DFT results

[DFT (r2SCAN)] Al8Mn4Ce (I4/mmm) (remark: metallic, and in good metals electrons carry most of the heat): B/G = 1.12, compressional wave velocity = 6.41 km s⁻¹, shear sound velocity = 4.09 km s⁻¹, Debye sound velocity vD = 4.50 km s⁻¹, T_Debye = 533 K, κ_min = 1.3 W m⁻¹ K⁻¹
[DFT (r2SCAN)] AgCr2S4 (C2/m): local magnetic moment on Ag = -0.10 μ_B, local magnetic moment on Cr = 2.64 μ_B